DFT results

Formula  Symmetry  Theory  Shear modulus [GPa]  Young's modulus [GPa]
RbPrO$_2$  R$\bar{3}$m  r2SCAN  42  106
Ti$_3$AlO  Cmcm  r2SCAN  38  106